Simulation summary

Compound; Space group; expt.; Functional; Remark; Formation energy [eV/atom]
WSiC₂; R3m, rhombohedral; -; SevenNet-l3i5 (machine-learned potential); -; 0.23
WMoSi4; Cmmm; -; DFT-PBE; doubtful: it includes the strain energy of another functional's geometry; -0.41
PtZrSi₂; Pmc2₁, orthorhombic; -; PET-OMat-S (machine-learned potential); doubtful: it relaxed to a cell whose proportions differ from the given one's by over 8%; -0.60
Na2TeO3; P-3; Na2TeO3 (P21/c): formation enthalpy -1003 kJ/mol, or -1.733 eV/atom; DFT-r2SCAN; -; -1.63
AlGe₂TaO₈; I4̄m2, tetragonal; -; DFT-PBE; doubtful: it includes the strain energy of another functional's geometry; -2.11
MnCdTe₂; P312, trigonal; -; DFT (LDA); "not the ground state; doubtful: it includes the strain energy of another functional's geometry"; 0.12
RbC8; P6/mmm; RbC8 (Fddd): formation enthalpy -48.5 kJ/mol (from graphite and excess metal); DFT-PBE; -; -0.15
TaGe₂; P6₂22, hexagonal; -; DFT-PBE; -; -0.22
Al₅Ni₂; P6₃/mmc, hexagonal; -; SCAN; doubtful: it includes the strain energy of another functional's geometry; -0.50
ZrHf₂S₂Se₄; P3m1, trigonal; -; DFT (LDA); doubtful: it includes the strain energy of another functional's geometry; -1.53
orpiment (As₂S₃); -; formation enthalpy -85.8 kJ/mol (α, orpiment, 298.15 K); DFT (LDA); doubtful: it includes the strain energy of another functional's geometry; -0.19
Hf₃La₂CN₄; R3̄m, rhombohedral; -; DFT-r2SCAN; doubtful: it includes the strain energy of another functional's geometry; -1.72